1. regular Ge-Ge bond with added 2 H near the interface of GeO2 on Ge(001), 1.1 Å on the germanium side of interface no. 1: HISS (remark: one site in one model; shallow levels aren't counted; the passivant doesn't stay bonded at the defect; its depth differs with its charge) energetically favored charge state with E_F at the VBM of germanium 2 e, stable charge state with the Fermi level at the conduction band minimum of Ge 0.00 e